{"compound": "corundum (aluminum oxide)", "system": "complex formed by a substitutional Ga impurity at the Al site and Cu in an interstitial position, charge 0, spin 1/2, about C3 symmetry, nucleus: Al with 6 O at 1.85 to 2.00 Å, 2.79 Å from the atom with the most spin, mean of 3 alike", "method": "PBEsol on HSE06 geometries", "remark": "this charge is never the stable one", "²⁷Al nuclear quadrupole coupling constant (NQCC) [MHz]": -3.71, "Voronoi spin population of the atom [electrons]": 0.000}
{"compound": "2H-aluminum nitride", "system": "complex formed by a substitutional B impurity at the Al site and a substitutional Sc impurity at the Al site, charge +1, spin 1/2, about Cs symmetry, nucleus: Al with 4 N at 1.86 to 1.89 Å, 1.89 Å from the atom with the most spin, mean of 2 alike", "method": "PBEsol on HSE06 geometries", "²⁷Al nuclear quadrupole coupling constant (NQCC) [MHz]": -4.03, "Voronoi spin population of the atom [electrons]": 0.002}